amorphous Si2N2O with one added Mn atom, charge state +1, averaged over the lowest-energy site in each cell; r2SCAN meta-GGA (remark: this method missed its lab check; a learned potential made the glass; the guest binds to a flaw of the glass in some cells); shortest Mn–X distance (X = any atom): 1.90 Å
CH3NHC adsorbed on Co/Si-terminated CoSi2(110); optB88-vdW//rev-vdW-DF2 (remark: the same calculation in rev-vdW-DF2 missed its lab check); formation energy referenced to gas-phase CH4, NH3 and H2: 2.12 eV
diffusion of the interstitial Cu along the Σ17 (410)[001] symmetric tilt grain boundary in rock-salt TiN; r2SCAN meta-GGA (remark: not checked against measurements; a path might leave an antisite behind; not relaxed in its magnetic state); [1-40] migration barrier: 5.46 eV; migration barrier along the easiest direction, referenced to bulk: -0.60 eV; migration barrier in the easiest direction minus the bulk's, plus the segregation energy: -7.85 eV
beta-Ga2O3 in C2/m, Ti on Ga's site next to Zn on Ga's site, in its lowest form at each charge; DD-r2SCAN (remark: not checked against measurements); relaxation volume at charge -1, Fermi level at the top of the valence band: 6.5 Å³; relaxation volume in charge state -1 with the Fermi level at the conduction band minimum: -0.6 Å³
S adsorbed on Si-terminated TaSi2(10-12), S areal density 1.0 nm⁻², minimum-energy site; rev-vdW-DF2; Δz of S from the topmost clean-surface atoms (positive outward): 0.49 Å; S–Si NN distance: 2.22 Å; S–Ta NN distance: 2.50 Å; QTAIM charge of S: -1.04 e
H-covered diamond(110), neutral Ge atom on C's site, 1.07 nm² cell; r2SCAN+rVV10; average bond length between Ge in the outermost atomic layer and its host neighbors: 1.88 Å; avg. Ge-host bond length (Ge in atomic layer 2): 1.81 Å; d_mean of the Ge–host bonds, Ge in the 3rd atomic layer: 1.78 Å; mean Ge–host nearest-neighbor distance in the fourth atomic layer: 1.77 Å; average germanium–host bond distance in the fifth atomic layer: 1.77 Å
layered hexagonal ZnO alloyed with Be (25% of the cation sublattice), flat layers imposed, film constrained in plane to the (0001) net of the wurtzite phase, equibiaxial strain -1%, alloy modeled by one Zn36Be12O48 SQS; r2SCAN+rVV10 (remark: not checked against measurements); cell length a: 3.058 Å; lattice constant c: 5.148 Å
4H-SiC in P63mc, Al on Si's site next to Sc on Si's site, 4H polytype, charge -1, spin 1/2, on the hexagonal site of Si and the quasi-cubic site of Si, about Cs symmetry, nucleus: C with 4 Si at 1.87 to 1.91 Å, 2.81 Å from the atom with the most spin, mean of 2 alike; HSE06 hybrid DFT; smallest-magnitude principal value of the ¹³C hyperfine tensor: 11.1 MHz; middle principal component of the carbon-13 HFC tensor (ordered by magnitude): 11.2 MHz; largest-magnitude principal value of the ¹³C hyperfine tensor: 30.2 MHz; core spin-polarisation contribution to the ¹³C Fermi contact term: -6.60 MHz